With G0W0@r2SCAN, with spin-orbit coupling where it matters, averaged at 300 K, we obtain for MgCd2In2As2Se2S (space group Imm2) (start: r²SCAN, carriers: electrons) a mean effective mass of conduction electrons from one-shot GW of 0.11 m_0.

With the bands' velocities (r2SCAN, with PBEsol's spin-orbit correction), we obtain for GeRh3Sn2 (space group P-6, #174) (spin-orbit: if heavy) an unscreened plasma frequency ωp from the r²SCAN functional of 5.40 eV.

Calculations on F2Ni2O3Se (space group Pnma, #62) with r2SCAN+U yield a largest atomic magnetic moment of 1.73 Bohr magnetons, a spontaneous magnetization of 0.00 T and a lowest energy among non-FM spin configurations, referenced to FM of -10 meV per magnetic atom.

Calculations on ordered HgAs0.75P1.25 (space group P1, #1) with r2SCAN+rVV10 yield an elastic shear modulus of 27 GPa and a Young's modulus of 70 GPa.

Calculations on ordered CaTa0.5Nb0.5O2F (space group Pma2, #28) with r2SCAN yield a total magnetic moment per atom of 0.00 μ_B/atom.

Calculations on O4TaV (space group I4_1md, #109) with r2SCAN+U+rVV10 yield a calculated Eg^dir of 1.34 eV.

Calculations on Hf3N4 (space group Cmcm, #63) with HSE06 yield an E_form of -1.71 eV atom⁻¹.

With PBEsol, we obtain for B2CoFe (space group Pmc2_1, #26) an elastic shear modulus of 148.8 GPa and a Young's modulus of 387 GPa.

Calculations on the (100) surface of Li2Pd2H3 (space group Cmmm) with r2SCAN yield a surface energy per unit area of 0.88 J m-2.

With Boltzmann equation in the hybrid HSE06, we obtain for Cs2RbCa2VMo2O12 (space group C2/c) (temperature: 300) a κl,avg (HSE06, T = 300 K) of 0.70 W/m-K, a lattice contribution to the thermal conductivity at room temperature, minimized over direction (Boltzmann equation, HSE06 hybrid functional) of 0.56 W/m-K, a max-to-min anisotropy ratio of the phonon thermal conductivity at room temperature from HSE06 BTE calculations of 1.53, a HSE06-BTE average phonon linewidth normalized by frequency at room temperature of 5.64 % and a ratio of coherences' conductivity κC to total lattice thermal conductivity at room temperature (Boltzmann equation, HSE06) of 51.46 %.

Calculations on Ca9Pd (space group P-31m, #162) with r2SCAN yield an elastic shear modulus of 10 GPa and a Young's modulus of 26 GPa.

Calculations on Cu2O3 (space group Fdd2, #43) with r2SCAN yield a total magnetic moment per atom of 0.00 μ_B/atom.

Calculations on CuLi2TaTe4 (space group P-42m, #111) with HSE06 yield a calculated Eg^dir of 2.46 eV.

With r2SCAN+rVV10, we obtain for the (310) surface plane of AsCs3Te3 (space group P2_13, #198) (remark: perhaps lowered by a distortion) a surface energy per unit area of 0.24 J m-2.

With Boltzmann equation in r2SCAN, we obtain for Al2WN4 (space group R-3) (temperature: 300) a directionally averaged lattice thermal conductivity κL at room temperature from the r2SCAN phonon BTE of 33.79 W/m-K, a minimum principal component of κph(300 K) from the BTE at the r²SCAN level of 26.39 W/m-K, a max/min LTC anisotropy at room temperature (DFT-r2SCAN + BTE) of 1.84, a r2SCAN Boltzmann-equation mean phonon linewidth relative to frequency at room temperature of 0.37 % and a ratio of coherence conductivity κc to total lattice thermal conductivity κL at room temperature (BTE with the r2SCAN functional) of 1.37 %.

With HSE06, we obtain for ordered ZnSn0.5Ge0.5P2 (space group I-4, #82) a BTE-calculated κ_latt in the direction of easiest heat flow at room temperature (DFT-HSE06) of 32.84 W/m-K.

With HSEsol, we obtain for ordered Hg0.5Zn0.5As2 (space group Pc, #7) a total magnetic moment per atom of 0.00 μ_B/atom.

With PBEsol, we obtain for the (114) surface plane of Ru2ScTi (space group P4/mmm, #123) a work function Φ of 3.80 eV.

Calculations on Cu5SnY12 (space group Immm, #71) with r2SCAN yield an E_form of -0.25 eV atom⁻¹.

Calculations on SrLa2B15H2 (space group I4/mmm) (wavelength: 633, thickness: 10) with PBEsol, from the optical spectrum yield a free-carrier plasma energy of 3.84 eV.

With Boltzmann equation in PET-OMat, on a structure that the potential relaxed and DFT didn't, we obtain for GdAlB2O6 (space group R-3) (temperature: 300) a mean lattice thermal conductivity κL at room temperature (BTE, machine learning potential) of 6.49 W/m-K, a phonon thermal conductivity in the direction of highest conductivity at room temperature from Boltzmann transport calculations with an ML potential of 6.50 W/m-K, a LTC in the most thermally resistive direction at room temperature from the phonon Boltzmann equation with MLIP force constants of 6.49 W/m-K, a MLIP-based Boltzmann-transport lattice thermal conductivity anisotropy (highest/lowest direction) at room temperature of 1.00, an average lattice thermal conductivity without isotope scattering at room temperature from the Boltzmann transport equation with a machine-learned interatomic potential of 6.57 W/m-K and a MLIP-predicted mean relative line width of the phonon modes at room temperature from the Peierls-Boltzmann equation of 1.97 %.

Calculations on C9Sc2TiZr6 (space group P-31m, #162) with r2SCAN yield an elastic shear modulus of 146 GPa and a Young's modulus of 356 GPa.

Calculations on N2Si (space group P-6m2, #187) with r2SCAN yield an atomic volume of 7.8 Å³/atom.

Calculations on MgBeMn2Ga4Mo3O16 (space group P3m1) with HSE06 yield an E_form of -2.10 eV atom⁻¹.